First-principles data

Within DFT-r2SCAN, hcp silver is found to have a F_vib(50 K) of 19 meV atom⁻¹, a F_vib(100 K) of 12 meV atom⁻¹, a F_vib(200 K) of -16 meV atom⁻¹, a F_vib(298 K) of -56 meV atom⁻¹, a F_vib(600 K) of -222 meV atom⁻¹ and a F_vib(1000 K) of -502 meV atom⁻¹. Within DFT-r2SCAN, LaNi2In in #51 is found to have a F_vib(50 K) of 23 meV atom⁻¹, a F_vib(100 K) of 17 meV atom⁻¹, a F_vib(200 K) of -7 meV atom⁻¹, a F_vib(298 K) of -43 meV atom⁻¹, a F_vib(600 K) of -196 meV atom⁻¹ and a F_vib(1000 K) of -460 meV atom⁻¹. Within r²SCAN+U, NiGaAlO4 in #74 is found to have a F_vib(50 K) of 78 meV atom⁻¹, a F_vib(100 K) of 78 meV atom⁻¹, a F_vib(200 K) of 72 meV atom⁻¹, a F_vib(298 K) of 61 meV atom⁻¹, a F_vib(600 K) of -8 meV atom⁻¹ and a F_vib(1000 K) of -154 meV atom⁻¹. Within DFT-r2SCAN, ZrNbO4F in P2221 is found to have a F_vib(50 K) of 66 meV atom⁻¹, a F_vib(100 K) of 64 meV atom⁻¹, a F_vib(200 K) of 54 meV atom⁻¹, a F_vib(298 K) of 37 meV atom⁻¹, a F_vib(600 K) of -53 meV atom⁻¹ and a F_vib(1000 K) of -227 meV atom⁻¹. InGeS3 in #12 was studied in r²SCAN+rVV10, where its F_vib(50 K) equals 38 meV atom⁻¹, its F_vib(100 K) equals 34 meV atom⁻¹, its F_vib(200 K) equals 16 meV atom⁻¹, its F_vib(298 K) equals -11 meV atom⁻¹, its F_vib(600 K) equals -137 meV atom⁻¹ and its F_vib(1000 K) equals -362 meV atom⁻¹. Sb4Se3S3 in #11 was studied in r²SCAN+rVV10, where its F_vib(50 K) equals 25 meV atom⁻¹, its F_vib(100 K) equals 19 meV atom⁻¹, its F_vib(200 K) equals -5 meV atom⁻¹, its F_vib(298 K) equals -41 meV atom⁻¹, its F_vib(600 K) equals -193 meV atom⁻¹ and its F_vib(1000 K) equals -455 meV atom⁻¹. NaTl2RhF6 in #225 was studied in DFT-r2SCAN, where its F_vib(50 K) equals 39 meV atom⁻¹, its F_vib(100 K) equals 33 meV atom⁻¹, its F_vib(200 K) equals 13 meV atom⁻¹, its F_vib(298 K) equals -18 meV atom⁻¹, its F_vib(600 K) equals -153 meV atom⁻¹ and its F_vib(1000 K) equals -390 meV atom⁻¹. CaCoN3 in #12 was studied in DFT-r2SCAN, where its F_vib(50 K) equals 79 meV atom⁻¹, its F_vib(100 K) equals 78 meV atom⁻¹, its F_vib(200 K) equals 67 meV atom⁻¹, its F_vib(298 K) equals 49 meV atom⁻¹, its F_vib(600 K) equals -41 meV atom⁻¹ and its F_vib(1000 K) equals -213 meV atom⁻¹.